With LDA, we obtain for the 12-formula-unit anatase TiO2 cell containing 1 Pb_Ti and 1 oxygen vacancy (V_O) (lowest arrangement found, stress-free, space group P1, the ideal anatase cell's axes a ≤ b) (remark: the same calculation in r2SCAN+rVV10 missed its lab check; the anatase cell is partly reconstructed) a soft-mode frequency along a of 263 cm-1, a soft-mode frequency along b of 266 cm-1, a soft-mode frequency along c of 272 cm-1, a soft-mode share of the ionic permittivity along a of 0.19, a soft-mode share of the ionic permittivity along b of 0.23 and a soft-mode share of the ionic permittivity along c of 0.12.

With rev-vdW-DF2, we obtain for an ordered monolayer of the alcohol C10H5F17O (R-OH → RO* + H*, R = 1H,1H,2H,2H-perfluorodecyl, H* on a surface anion) on bare monoclinic WO3(001) (3.69 molecules per nm², 2 per cell) (remark: protons moved, so the layer isn't quite the equation's product) a number of gauche bonds in the tails of 0 per cell, a mean number of bonds to the surface of 1 per molecule and a mean bond length from the molecule's O to the surface's W of 2.27 Å.